Computed values

LiLaSb2O7 (I-4m2) by r²SCAN → atomic volume 14 Å³ per atom
silver antimony selenide (R-3m) by LDA → atomic volume 22 Å³ per atom
MgSn2O5 (Cmcm), -1% uniaxial strain along [010] by PBEsol → atomic volume 13 Å³ per atom
Cd5HgSe2Te4 (P3m1) by PBEsol → atomic volume 32 Å³ per atom